Calculated properties

LaCuO2 (01-12) (R-3m)/WS2 (0001) (P6_3/mmc) interface; r2SCAN+rVV10; work of interfacial separation 0.43 J/m^2; minimum interfacial distance 2.98 Å; interface dipole Δ -0.31 eV
KBr (110) with an Ir (111) overlayer; r2SCAN+rVV10 with HSE06 band edges; Φ_Bn 2.73 eV
Al (110) (Fm-3m)/MgTa2O6 (101) (P4_2/mnm) interface; r2SCAN+rVV10 (remark: this method failed a lab check: work of separation); work of interfacial separation 0.92 J/m^2
Si2N2O (110) with a Ti (0001) overlayer; r2SCAN+rVV10 with HSE06 band edges; Φ_Bn 3.10 eV
interface between CrP2 and SiGe (001); r2SCAN with HSE06 band edges (remark: this method failed its lab check); Φ_Bn 0.56 eV; Φ_Bp 0.47 eV
Ni(111) on Nb2O5(100) (B-type pentoxide structure); r2SCAN+rVV10; equilibrium interfacial distance d_0 1.77 Å
AlInP2 (100) (P-4m2) [zincblende (110)]/InSe (0001) (P6_3/mmc) interface; r2SCAN+rVV10 with HSE06 band edges; barrier height for holes going from AlInP2 to InSe -0.07 eV; barrier height for electrons going from InSe to AlInP2 1.00 eV
InSe/CdPSe3 heterobilayer; r2SCAN+rVV10 with HSE06 band edges (remark: this method failed a lab check: barrier for holes); barrier height for holes going from CdPSe3 to InSe 0.223 eV